gas-phase reaction SiH3(NMe2) → SiH4 + MeN=CH2 by ωB97M(2)//PBE0-D3(BJ) (remark: not checked against measurements) → ΔH‡ (298 K), one step 333.4 kJ/mol
the gas-phase reaction SiH3OCH(CH2N(CH3)2)(CH3) → CH3N(CH3)CH2C(CH3)O + SiH4 by ωB97M-V//PBE0-D3(BJ) (remark: this method missed its lab check on main-group barriers) → enthalpy of activation at 298 K for a single step 253.9 kJ/mol
gas-phase reaction AsH2(NEt2) → AsH2(NHEt) + C2H4 by ωB97M-V//PBE0-D3(BJ) (remark: not checked against measurements) → ΔH‡ (298 K), one step 270.4 kJ/mol, Δ‡G (one step, 298 K, 1 bar) 271 kJ/mol, Δ‡G (one step, 500 K, 1 bar) 271 kJ/mol, Δ‡G (one step, 700 K, 1 bar) 270 kJ/mol
gas-phase reaction Si(CH3)3(NHSi(CH3)3) + Si(OH)(OSiH3)3 → Si(CH3)3(OSi(OSiH3)3) + Si(CH3)3(NH2), second reactant: a molecular model of a lone silanol; surface modeled: silica by r2SCAN-D4//ωB97X-D3(BJ) (remark: not checked against measurements) → enthalpy barrier at 298 K with respect to the free reactants on the singlet potential energy surface 48.8 kJ/mol
gas-phase reaction SiMe4 + H2O → SiMe3(OH) + CH4 by r2SCAN-D4//PBE0-D3(BJ) (remark: not checked against measurements; the barrier from the reactants' complex may be much higher) → ΔH‡ (298 K), one step, relative to separated reactants 181.5 kJ/mol
gas-phase reaction Pt(acac)2 + HF → PtF(acac) + Hacac, acac: acetylacetonato by ωB97M-V//PBE0-D3(BJ) (remark: not checked against measurements; the saddle lies below the separated products; a lower saddle may have been missed; the barrier from the reactants' complex may be much higher) → ΔH‡ (298 K), one step, relative to separated reactants 99.4 kJ/mol, Δ‡G (one step, 298 K, 1 bar, from separated reactants) 136 kJ/mol, Δ‡G (one step, 500 K, 1 bar, from separated reactants) 163 kJ/mol, Δ‡G (one step, 700 K, 1 bar, from separated reactants) 189 kJ/mol
the gas-phase addition MoO2Cl2 + CH3OH → MoO(CH3O)(OH)Cl2 by PW6B95-D3(BJ)//ωB97X-D3(BJ) (remark: not checked against measurements) → enthalpy barrier at 298 K with respect to the free reactants on the singlet potential energy surface 62.3 kJ/mol
the gas-phase ligand exchange Pt(CH3)2(CO)2 + SiH2Cl2 → Pt(CH3)Cl(CO)2 + SiH2ClCH3 by PBE0-D3(BJ)//ωB97X-D3(BJ) (remark: not checked against measurements; part of the path wasn't followed, so the barrier may be higher) → enthalpy barrier at 298 K with respect to the free reactants on the singlet potential energy surface 159.5 kJ/mol
homogeneous gas-phase reaction in which Si(CH3)3(N(CH3)2) exchanges a ligand with AlCl3 to yield SiCl(CH3)2(N(CH3)2) and Al(CH3)Cl2 by ωB97M-V//ωB97X-D3(BJ) (remark: not checked against measurements) → enthalpy barrier at 298 K with respect to the free reactants on the singlet potential energy surface 51.8 kJ/mol
the gas-phase protolysis SiH3N(CH3)2 + N2H4 → SiH2(N(CH3)2)(NHNH2) + H2 by PW6B95-D3(BJ)//ωB97X-D3(BJ) (remark: the same calculation in ωB97M-V missed its lab check on activation energies) → enthalpy barrier at 298 K with respect to the free reactants on the singlet potential energy surface 128.5 kJ/mol
gas-phase reaction between MoO2F2 and BCl3 yielding the addition product MoO(BCl2O)ClF2 by ωB97M-V//ωB97X-D3(BJ) (remark: not checked against measurements; a lower saddle may exist) → enthalpy barrier at 298 K with respect to the free reactants on the singlet potential energy surface 12.5 kJ/mol
gas-phase reaction cyclo[C(CH3)(SiH3)CHCHCHCH] → cyclo[C(CH2)CHCHCHCH] + SiH4 by RPBE//PBE0-D3(BJ) (remark: the same calculation in ωB97M-V missed its lab check on main-group barriers) → enthalpy of activation at 298 K for a single step 267.0 kJ/mol
gas-phase reaction Ca(OtBu)2 → Ca(OH)(OtBu) + Me2C=CH2 by PBE0-D3(BJ) (remark: not checked against measurements) → ΔH‡ (298 K), one step 256.2 kJ/mol, activation entropy ΔS‡ at T = 298 K and p = 1 bar for a single step 0 J/(mol K)
bimolecular gas-phase exchange SiH(CH3)3 + SiH2Cl2 → SiCl(CH3)3 + SiH3Cl by PW6B95-D3(BJ)//ωB97X-D3(BJ) (remark: not checked against measurements) → enthalpy barrier at 298 K with respect to the free reactants on the singlet potential energy surface 134.2 kJ/mol
the gas-phase reaction Rh(MeCp)(chd) + NH3 → Rh(NH2)(chd) + MeCpH, chd: 1,3-cyclohexadiene by r2SCAN-D4//PBE0-D3(BJ) (remark: not checked against measurements; the saddle lies below the separated products; the barrier from the reactants' complex may be much higher) → ΔH‡ (298 K), one step, relative to separated reactants 131.2 kJ/mol
gas-phase reaction Mo(N(CH3)2)4 → Mo(CH3NCH2)(N(CH3)2)2 + HN(CH3)2 by ωB97M-V//PBE0-D3(BJ) (remark: this method missed its lab check on main-group barriers; the products need a change of spin) → enthalpy of activation at 298 K for a single step 174.5 kJ/mol
gas-phase reaction between GeCl4 and SiCl3 yielding GeCl3 and SiCl4 by abstraction by PBE0-D3(BJ)//ωB97X-D3(BJ) (remark: the same calculation in ωB97M-V missed its lab check on activation energies) → Δ‡H at 298 K (doublet PES, referenced to separated reactants) 11.6 kJ/mol
the gas-phase reaction Ti(OiPr)4 → Ti(OH)(OiPr)3 + propene by ωB97M-V//PBE0-D3(BJ) (remark: not checked against measurements) → ΔH‡ (298 K), one step 246.1 kJ/mol, Δ‡G (one step, 298 K, 1 bar) 242 kJ/mol, Δ‡G (one step, 500 K, 1 bar) 240 kJ/mol, Δ‡G (one step, 700 K, 1 bar) 236 kJ/mol
gas-phase reaction Li(Me-amd) + H2O → Li(OH) + HMe-amd, Me-amd: N,N'-dimethylacetamidinato by ωB97M-V//PBE0-D3(BJ) (remark: not checked against measurements; the saddle lies below the separated products; the reactants first form a complex; the barrier from the reactants' complex may be much higher) → ΔH‡ (298 K), one step, relative to separated reactants -65.5 kJ/mol, Δ‡G (one step, 298 K, 1 bar, from separated reactants) -21 kJ/mol, Δ‡G (one step, 500 K, 1 bar, from separated reactants) 10 kJ/mol, Δ‡G (one step, 700 K, 1 bar, from separated reactants) 41 kJ/mol
gas-phase reaction Ga(tBu)3 + H2O → Ga(tBu)2(OH) + isobutane by ωB97M-V//PBE0-D3(BJ) (remark: not checked against measurements; the barrier from the reactants' complex may be much higher) → ΔH‡ (298 K), one step, relative to separated reactants 39.5 kJ/mol, Δ‡G (one step, 298 K, 1 bar, from separated reactants) 86 kJ/mol, Δ‡G (one step, 500 K, 1 bar, from separated reactants) 117 kJ/mol, Δ‡G (one step, 700 K, 1 bar, from separated reactants) 148 kJ/mol
gas-phase reaction Ru(dmap)3 + H2O → Ru(OH)(dmap)2 + Hdmap, dmap: 1-dimethylamino-2-propoxo by r2SCAN-D4//PBE0-D3(BJ) (remark: not checked against measurements; the saddle lies below the separated products; the reactants first form a complex; the barrier from the reactants' complex may be much higher) → ΔH‡ (298 K), one step, relative to separated reactants -27.9 kJ/mol
gas-phase reaction GaH2(OMe) → GaH + MeOH by CCSD(T)//PBE0-D3(BJ) (remark: not checked against measurements) → ΔH‡ (298 K), one step 233.5 kJ/mol
gas-phase reaction Al(Me-amd)(CH3)2 → Al(CH3)3 + CH3NCNCH3, Me-amd: N,N'-dimethylacetamidinate by ωB97M-V//PBE0-D3(BJ) (remark: this method missed its lab check on main-group barriers; the saddle lies below the separated products; a bond opens before this saddle, over an unknown barrier) → enthalpy of activation at 298 K for a single step 254.3 kJ/mol
gas-phase reaction GaMe2(NEt2) → GaHMe2 + EtN=CHMe by CCSD(T)//PBE0-D3(BJ) (remark: not checked against measurements) → ΔH‡ (298 K), one step 149.7 kJ/mol